Crystal  Symmetry  Theory  Remark  Result
orthorhombic PtZrSi$_{2}$  Pmn2$_{1}$  PET-MAD-S 1.6 (machine-learned potential)  -  bulk modulus 145 GPa
cubic MgCa$_{3}$Si$_{2}$  Pn-3m  PBE0  doubtful: it includes the strain energy of another functional's geometry  energy of mixing from Mg2Si and Ca2Si in the Fm-3m structure 50.20 meV/atom